DFT results

Ca2YZn3, (110) film, about 8 Å thick, with Ba for the outermost Ca | DFT-PBEsol | mean nearest-neighbour distance: 3.017 Å | vertical height h between the lowest and highest atoms: 6.252 Å | distance from a substituted site to the nearest host atom in the film: 3.272 Å
Al1 As3 In5 Sb3 (Pm, #6), neutral H interstitial, pure-element reservoirs, 24-atom supercell | DFT-HSE06 (remark: doubtful: it includes the strain energy of another functional's geometry) | defect formation enthalpy ΔH<sub>f</sub>: 1.53 eV
Ga2 O1 Sc4 (I4/mmm, #139) | SevenNet-l3i5 (machine-learned potential) | lowest zone-center optical phonon frequency (negative if imaginary): -95.47 cm⁻¹
Ag1 Si1 Sr1 (P6<sub>3</sub>/mmc, #194), neutral C interstitial, pure-element reservoirs, 24-atom supercell | r²SCAN+rVV10+SOC (remark: doubtful: it includes the strain energy of another functional's geometry) | defect formation enthalpy ΔH<sub>f</sub>: 2.15 eV
Hf1 N4 Sc4 (R-3m, #166), neutral Hf vacancy, pure-element reservoirs, 36-atom supercell | PET-OMAD-S (machine-learned potential) | defect formation enthalpy ΔH<sub>f</sub>: 5.03 eV
Al6 Cu1 Ni4 Rh1 (Amm2, #38), neutral Ni-on-Al antisite defect (next to 6 Al, 6 Ni and 2 Rh), pure-element reservoirs, 24-atom supercell | DFT-PBEsol | defect formation enthalpy ΔH<sub>f</sub>: 1.25 eV
Pd2Ni3GeSi3 (Amm2), neutral Si-on-Pd antisite, 36-atom cell | DFT-r2SCAN | mean radial shift ⟨Δr⟩ of the defect's first neighbours (negative if inward): -0.047 Å | maximum host-atom displacement Δr<sub>max</sub>: 0.704 Å
Ir1 V3 Zr2 (P6<sub>3</sub>/mmc, #194), (10-10) facet, d<sub>slab</sub> = 13.3 Å | DFT-r2SCAN | average DOS within approximately ±0.2 eV of the Fermi level: 1.113 states/eV per atom
Au3 Mg1 Zr2 (P4/mmm, #123) | DFT-r2SCAN | average DOS within approximately ±0.2 eV of the Fermi level: 0.732 states/eV per atom
Ag4 In5, (100)-cut slab, roughly 10 Å in thickness, outermost In sites occupied by Sn | DFT-HSE06 | computed E<sub>g</sub>: 0.00 eV
Bi1 Co1 Zr3 (P2<sub>1</sub>/m, #11), (100) facet, d<sub>slab</sub> = 13.5 Å | MS-B86bl (remark: doubtful: it includes the strain energy of another functional's geometry) | surface energy per unit area: 1.09 J/m^2
Mg4 Mn1 S1 Te4 (I-4, #82), (100) facet, d<sub>slab</sub> = 4.9 Å | DFT-HSE06 | EA: 3.87 eV